Simulation summary

Ti₃Ni (space group P4/mmm, tetragonal) was studied in WC (remark: doubtful: it includes the strain energy of another functional's geometry), where its formation energy equals -0.21 eV atom⁻¹.